Simulation summary

| formula | space group | case | method | computed widest DOS gap near the Fermi level EF [eV] | computed energy gap between occupied and unoccupied states [eV] |
|---|---|---|---|---|---|
| Sc2AlN3 | P-3m1 | neutral N vacancy (next to 6 Sc), 24-atom cell | LDA | 0.222 | 0.000 |